{"formula": "monoclinic CuNbO3", "sg": "P2_1/c", "xc": "r²SCAN", "energy separation between the two highest valence bands [eV]": 0.00}
{"formula": "tetragonal NaGa2Br3", "sg": "I4/mmm", "xc": "r²SCAN+rVV10", "energy separation between the two highest valence bands [eV]": 0.17}
{"formula": "tetragonal Sr2TiO3F2", "sg": "P4/nmm", "xc": "r²SCAN", "energy separation between the two highest valence bands [eV]": 0.00}
{"formula": "rhombohedral Li2TeI6", "sg": "R-3", "xc": "r²SCAN+rVV10", "energy separation between the two highest valence bands [eV]": 0.03}
{"formula": "monoclinic C6H2N3O7Tl", "sg": "P2_1/c", "xc": "r²SCAN+rVV10", "energy separation between the two highest valence bands [eV]": 0.00}
{"formula": "rhombohedral PbCd(SeO3)2", "sg": "R-3", "xc": "r²SCAN", "energy separation between the two highest valence bands [eV]": 0.19}
{"formula": "triclinic C8H10F3N3O4", "sg": "P1", "xc": "r²SCAN+rVV10", "energy separation between the two highest valence bands [eV]": 0.23}
{"formula": "monoclinic C8H8N2Se", "sg": "P2_1/c", "xc": "r²SCAN+rVV10", "energy separation between the two highest valence bands [eV]": 0.00}
{"formula": "luzonite-type InGa3P4", "xc": "r²SCAN", "energy separation between the two highest valence bands [eV]": 0.00}
{"formula": "tetragonal Al2TeSe2", "sg": "I4_1md", "xc": "r²SCAN+rVV10", "energy separation between the two highest valence bands [eV]": 0.00}
{"formula": "cubic BiRhTe", "sg": "P2_13", "xc": "r²SCAN", "energy separation between the two highest valence bands [eV]": 0.42}
{"formula": "triclinic C20H18O2", "sg": "P-1", "xc": "r²SCAN+rVV10", "energy separation between the two highest valence bands [eV]": 0.00}